Compound, Symmetry, Case, Functional, Remark, Result
bare bixbyite Y2O3(111), -, "etch step (*Cl)2(*O)2(*OH)3YCl → the surface without it + YCl3(g) (YCl3 leaving; once the site has reacted with 3 HCl), 1.94 nm² cell", rev-vdW-DF2//r2SCAN+rVV10, not checked against measurements; it's only for a move to another site; the saddle may be that of another motion, "forward barrier height ΔE‡ 2.05 eV; reverse barrier from the adsorbed products 0.62 eV; overall barrier height (greatest energy of any state above any preceding one, desorption steps included) 5.06 eV"
HfF4(100), -, "ligand transfer F* + SiCl4 → Cl* + SiFCl3, which hands Cl to a top Hf atom (originally bonded to 6 F; already with 1 Cl in place of as many F), surface area of 1.52 nm² per cell", r2SCAN+rVV10, not checked against measurements, "energy of adsorption before the reaction step (negative if bound) -0.59 eV; E_rxn, isolated reactants to isolated products -0.01 eV; ΔE from separated reactants to adsorbed products, prior to desorption -0.53 eV; E_des(product) 0.52 eV"
α-quartz SiO2, -, "fluorine in an interstitial position complexed with sulfur at the oxygen position (F_i–S_O), minimum-energy configuration at every charge state", r²SCAN, not checked against measurements, "relaxation volume for q = +1, E_F at the VBM 25.3 Å3; relaxation volume (charge state +1, electron reservoir at the CBM) 40.2 Å3; ∂E^f/∂ε_biax, (001) plane, tensile ε > 0, q = +1, E_F = VBM -97 meV/%; strain sensitivity of the defect formation energy under [100] uniaxial tensile stress, signed minimum over orientations (q = +1, Fermi level at VBM) -53 meV/%; max. dE_f/dε over orientations (uniaxial stress ∥ [100], tensile ε > 0, q = +1, E_F = E_VBM) -18 meV/%"
Al3O3N (amorphous), -, "reaction Al-O + H2 → Al-H + H-O of one molecule with one Al-O bond, O bound to 3 Al is displaced from Al with 2 O and 2 N ligands, at a single representative 1.79 Å bond forming Al–O–Al angles of 119° and 139°", r2SCAN+rVV10, this method missed its lab check on reaction energies; a learned potential made the glass; other bonds change too; the search is unsure in glasses with a metal; the attacked bond doesn't fully break, "energy of reaction from the separated gas molecule and glass, negative when energetically favored 2.23 eV"
single Zr atom on free-standing ML 1T-ZrS2 with a top-bottom S vacancy pair at the shortest possible separation, -, saddle-point geometry for through-sheet diffusion, r2SCAN+rVV10, -, out-of-plane distance from the centre plane of the sheet 0.81 angstrom; net Bader charge of Zr 1.21 e; shortest Zr–S interatomic distance 2.52 angstrom; nearest-neighbor Zr-Zr distance 2.92 angstrom; deformation energy of the sheet 1.76 eV
reactant complex of the gas-phase addition Mo((CH3)3CN)2Cl2 + NH3 → Mo((CH3)3CNH)((CH3)3CN)(NH2)Cl2, -, total electron spin 0, r2SCAN-D4//ωB97X-D3(BJ), not checked against measurements, enthalpy at 298 K with respect to the infinitely separated reactants -62.8 kJ mol⁻¹
gas-phase dissociative ionization e⁻ + GaMe2(hmds) → GaMe(hmds) + CH3⁺ + 2 e⁻, -, hmds: bis(trimethylsilyl)amido, r2SCAN-D4//ωB97X-D3(BJ), not checked against measurements, 0 K thermochemical threshold energy 13.11 eV
cubic Sc2O3, "Ia-3, #206", "hydrogen in an interstitial position complexed with zirconium at the scandium position (H_i–Zr_Sc), minimum-energy configuration at every charge state", DD-r2SCAN, not checked against measurements, "P_min (q = 0), lowest principal value of the elastic dipole tensor P_ij (P > 0 for expansion) 3.5 eV; second-largest principal component of the elastic dipole tensor for charge state 0 (positive if the defect expands the lattice) 4.4 eV; highest principal component of the elastic dipole tensor, P_max (charge state 0, positive for expansion of the host) 6.4 eV"